Within DFT-LDA, P21/c Hf0.5Zr0.5O2 with 9.38% of the cations replaced by Al and 9.38% by V (stress-free, one quasi-random Hf13Zr13Al3V3O64 cell) (remark: not checked against measurements) is found to have a shortest edge of the pseudocubic cell of 5.025 Å, a middle edge of the pseudocubic cell of 5.040 Å and a longest edge of the pseudocubic cell of 5.263 Å.
A C atom (in a molecule with no bond to the surface; bonded to 3 H and O) of intact adsorbed SiMe3(OMe) on Ru(0001)-(2×2) with 0.25 ML of O in hcp sites (coverage 0.99 per nm²) was studied in r2SCAN ΔSCF on r2SCAN+rVV10 geometries (remark: its lab check passed, but had no case like this), where its core-level C 1s binding energy (from the Fermi level, calibrated to one measured line) equals 286.14 eV.
polar Pca2₁ ZrO2 with cation-site Sc and anion-site H fractions of 3.12% and 1.56% respectively (stress-free, one quasi-random Zr31ScO63H cell, uniform polarization reversal with the polar and spacer layers swapping roles) was studied in GGA-PBEsol (remark: not checked against measurements; another path to the same state is lower), where its switching barrier equals 113.0 meV per formula unit.
Within HSE, Lu on Hf's site next to S on O's site in monoclinic HfO2 (P21/c) (charge 0, spin 1/2, on the O site with 3 Hf at a mean 2.08 Å, about C1 symmetry, nucleus: O with 3 Hf at 2.12 to 2.24 Å and 1 Lu at 2.29 Å, 2.89 Å from the atom with the most spin) (remark: this charge is never the stable one) is found to have a net p spin on the atom (in its PAW sphere) of 0.031 electrons.